Simulation summary

DFT (PBEsol) predicts that a neutral vacant Si site (Vac_Si) (site 7 of 8) in SnSi4 (space group Cm, no. 8) (silicon-rich, 30 atoms/cell) (remark: doubtful) has a formation energy of 1.49 eV.

PET-OMat-S (machine-learned potential) gives a neutral vacant P site (Vac_P) in wurtzite AlP (space group P63mc, no. 186) (aluminum-rich, 36 atoms/cell) a formation energy of 2.60 eV.

DFT (PBEsol) predicts that a neutral vacant Sb site (Vac_Sb) in Na3SbO3 (space group I-43m, no. 217) (supercell size: 28 atoms, reference: pure elements) has a formation energy of 8.11 eV.

SevenNet-l3i5 (machine-learned potential) gives a neutral O vacancy (site 4 of 4) in Na2GaAlO4 (space group Pc) (32-atom cell, from the pure elements) a formation energy of 4.45 eV.

PBE+D3(BJ) gives a neutral Te-on-S antisite defect (Te_S) (site 1 of 4) in TiMo3S4Te4 (space group P3m1, no. 156) (supercell size: 36 atoms, reference: pure elements) a formation energy of 0.74 eV.

r2SCAN meta-GGA predicts that a neutral Ge-on-Pt antisite defect (Ge_Pt) (site 3 of 5) in Pt7PdGeSi7 (space group Pm, no. 6) (supercell size: 32 atoms, reference: pure elements) has a formation energy of 3.38 eV.

rev-vdW-DF2 predicts that a neutral vacant Se site (Vac_Se) in GeSe2 (space group P-3m1, no. 164) (selenium-rich, 27 atoms/cell) has a formation energy of 0.31 eV.

DFT (PBE) predicts that a neutral interstitial C atom (C_i) in W (space group Im-3m, no. 229) (supercell size: 32 atoms, reference: pure elements) has a formation energy of 1.99 eV.

PET-OMat-S (machine-learned potential) gives a neutral vacant Au site (Vac_Au) in CoAuSi2 (space group Pmn21, no. 31) (supercell size: 32 atoms, reference: pure elements) a formation energy of 0.13 eV.

PW91 predicts that a neutral interstitial Li atom (Li_i) in Pb7S2Te5 (space group C2/m, no. 12) (supercell size: 42 atoms, reference: pure elements) (remark: doubtful: it includes the strain energy of another functional's geometry) has a formation energy of 0.04 eV.

PBE+D3 gives a neutral vacant O site (Vac_O) (site 2 of 3) in theta-Al2O3 (aluminum-rich, 30 atoms/cell) (remark: doubtful: it includes the strain energy of another functional's geometry) a formation energy of 1.20 eV.

DFT (PBE) predicts that a neutral Sn-on-Si antisite (next to 3 Si and 1 Sn) in SnSi2 (space group C2/m) (36-atom cell, Sn-rich) has a formation energy of 0.33 eV.

r²SCAN+SOC predicts that the neutral Sb self-interstitial (Sb_i) in K2Sb2HfS6 (space group P-3, no. 147) (supercell size: 33 atoms, reference: pure elements) (remark: doubtful: it includes the strain energy of another functional's geometry) has a formation energy of 2.77 eV.

DFT (PBE) predicts that a neutral interstitial H atom (H_i) in hcp Zr (supercell size: 36 atoms, reference: pure elements) has a formation energy of -0.42 eV.

PET-OMat-S (machine-learned potential) predicts that a neutral vacant S site (Vac_S) (site 3 of 5) in Zr2Sn2S7Se (space group Cm, no. 8) (supercell size: 24 atoms, reference: pure elements) has a formation energy of 0.97 eV.

r2SCAN meta-GGA predicts that a neutral vacant Se site (Vac_Se) in Cd2SSe (space group R-3m, no. 166) (supercell size: 28 atoms, reference: pure elements) has a formation energy of 2.31 eV.

PBE+D3(BJ) gives a neutral Ge vacancy (site 1 of 2) in SiGe2N4 (space group P21/m) (28-atom cell, from the pure elements) (remark: doubtful: it includes the strain energy of another functional's geometry) a formation energy of 9.16 eV.

DFT (PBE) predicts that a neutral vacant Cl site (Vac_Cl) in ZrBrCl (space group P4/nmm, no. 129) (supercell size: 24 atoms, reference: pure elements) has a formation energy of 0.30 eV.

DFT (PBEsol) gives a neutral vacant Pt site (Vac_Pt) in Pt3Ga7 (space group Im-3m, no. 229) (platinum-rich, 40 atoms/cell) a formation energy of 2.43 eV.

SevenNet-l3i5+D3(BJ) (machine-learned potential) gives a neutral vacant Te site (Vac_Te) (next to 3 Sb) in BiSb3S3Te3 (space group Cm, no. 8) (supercell size: 30 atoms, reference: pure elements) a formation energy of 0.95 eV.

DFT (PBEsol) gives a neutral S vacancy (site 1 of 4) in Zn6S4SeTe (space group P3m1) (36-atom cell, from the pure elements) a formation energy of 3.88 eV.

rSCAN predicts that a neutral C vacancy in C2As2Te (space group P-3m1) (35-atom cell, from the pure elements) (remark: doubtful: it includes the strain energy of another functional's geometry) has a formation energy of -1.59 eV.

SevenNet-l3i5 (machine-learned potential) gives the neutral Zr self-interstitial (Zr_i) in monoclinic ZrO2 (space group P21/c, no. 14) (zirconium-rich, 24 atoms/cell) a formation energy of 3.94 eV.

DFT (PBEsol) gives a neutral As-on-In antisite defect (As_In) (site 3 of 3) in In3AlAs4 (space group R3m, no. 160) (supercell size: 32 atoms, reference: pure elements) a formation energy of 1.54 eV.

PBE+D3 predicts that a neutral vacant Ga site (Vac_Ga) in CuPt-type GaInAs2 (supercell size: 28 atoms, reference: pure elements) (remark: doubtful: it includes the strain energy of another functional's geometry) has a formation energy of 2.02 eV.

SevenNet-l3i5+D3(BJ) (machine-learned potential) predicts that a neutral vacant N site (Vac_N) (next to 2 Al, 2 In and 2 Sc) in Sc2InAl3N6 (space group Cm, no. 8) (supercell size: 36 atoms, reference: pure elements) has a formation energy of 2.57 eV.

rVV10 gives a neutral Te-on-Se antisite defect (Te_Se) (site 2 of 3) in Mo4SSe3Te4 (space group P3m1, no. 156) (supercell size: 48 atoms, reference: pure elements) a formation energy of 0.56 eV.

PET-OMat-S (machine-learned potential) gives a neutral interstitial C atom (C_i) in PdNiSi4 (space group R-3m, no. 166) (supercell size: 24 atoms, reference: pure elements) (remark: doubtful: it relaxed to a cell whose proportions differ from the given one's by over 8%) a formation energy of 2.93 eV.

revPBE gives a neutral vacant Se site (Vac_Se) in a sheet of Sn2S3Se (supercell size: 36 atoms, reference: pure elements) (remark: doubtful: it includes the strain energy of another functional's geometry) a formation energy of 1.19 eV.

DFT (PBE) gives a neutral N vacancy (site 6 of 8) in GeSi5N8 (space group Pm) (28-atom cell, from the pure elements) a formation energy of 5.36 eV.

MACE-MPA-0 (machine-learned potential) predicts that a neutral vacant Sb site (Vac_Sb) in RbMnSb (space group P4/nmm, no. 129) (24-atom supercell, -1.5% in-plane biaxial strain, (001)-oriented in the ordered crystal's frame, pure-element reservoirs) has a formation energy of 2.39 eV.

DFT-LDA gives the neutral C self-interstitial (C_i) in Ge7C (space group C2/m, no. 12) (carbon-rich, 32 atoms/cell) (remark: doubtful: it includes the strain energy of another functional's geometry) a formation energy of 2.55 eV.